| formula | space group | system | functional | remark | result | expt. |
|---|---|---|---|---|---|---|
| rhombohedral CdGaAsSe | R3m, rhombohedral | - | PBEsol | - | lowest optical phonon at the zone centre (negative if imaginary) 43.07 cm⁻¹ | - |
| Bi2SnO5 | Cmc21 | - | PBEsol | - | lowest optical phonon at the zone centre (negative if imaginary) 60.59 cm⁻¹ | - |
| trigonal Sn3S5Se | P31m, trigonal | -1.5% (0001) biaxial strain | rVV10 | - | lowest optical phonon at the zone centre (negative if imaginary) 60.18 cm⁻¹ | - |
| orthorhombic copper germanium selenide | Imm2, orthorhombic | +0.5% (010) biaxial strain | PBEsol | - | lowest optical phonon at the zone centre (negative if imaginary) 52.66 cm⁻¹ | - |
| 2H delafossite cuprous aluminate | - | - | PBEsol | - | lowest optical phonon at the zone centre (negative if imaginary) 74.59 cm⁻¹; mean lattice thermal conductivity at 300 K 61.37 W/(m K); lattice thermal conductivity across the c axis at 300 K 53.74 W/(m K); lattice thermal conductivity along the c axis at 300 K 76.63 W/(m K); mean lattice thermal conductivity at 300 K with a single isotope of each element 62.25 W/(m K) | CuAlO2 (delafossite, R-3m): thermal conductivity = 3.5 W/(m K) (298 K, bulk material) |
| B20 CoGe | P213 | - | MACE-MPA-0 (machine-learned potential) | - | lowest optical phonon at the zone centre (negative if imaginary) 127.5 cm⁻¹ | - |
| Y2SSe2 | R-3m | - | HSE06+D3 | - | lowest optical phonon at the zone centre (negative if imaginary) 54.39 cm⁻¹ | - |
| rhombohedral platinum monosulfide | R3m, rhombohedral | - | HSE06 | - | lowest optical phonon at the zone centre (negative if imaginary) 84.72 cm⁻¹ | - |
| orthorhombic Rb2Li2MgZnSe4 | C222, orthorhombic | - | r²SCAN | - | lowest optical phonon at the zone centre (negative if imaginary) 58.22 cm⁻¹; mean electronic relative permittivity 4.192; long-wavelength refractive index (mean over directions) 2.047 | - |
| Ga3AlN2P2 | P3m1 | - | r²SCAN | doubtful: differences from other cells or methods may come from unequal k-meshes, smearings or other settings | lowest optical phonon at the zone centre (negative if imaginary) 69.57 cm⁻¹ | - |
| tetragonal Sr2SbBr | P4/mmm, tetragonal | - | AM05 | - | lowest optical phonon at the zone centre (negative if imaginary) 41.09 cm⁻¹ | - |
| monoclinic MgLa2TiO6 | C2/m, monoclinic | - | PBEsol | - | lowest optical phonon at the zone centre (negative if imaginary) 81.71 cm⁻¹; mean electronic relative permittivity 5.313; long-wavelength refractive index (mean over directions) 2.305 | - |
| orthorhombic Ti4Ta4SiGe3 | Amm2, orthorhombic | +1.2% (100) biaxial strain | MACE-MPA-0 (machine-learned potential) | - | lowest optical phonon at the zone centre (negative if imaginary) -51.18 cm⁻¹ | - |
| ZrMoN | P4/nmm | - | MACE-MPA-0 (machine-learned potential) | - | lowest optical phonon at the zone centre (negative if imaginary) 121.9 cm⁻¹ | - |
| rhombohedral Al7N2P4As | R3m, rhombohedral | - | PBEsol | - | lowest optical phonon at the zone centre (negative if imaginary) 48.30 cm⁻¹ | - |
| tetragonal NiPdAu2Sb8 | I4/mmm, tetragonal | - | HSE06 | - | lowest optical phonon at the zone centre (negative if imaginary) 52.60 cm⁻¹ | - |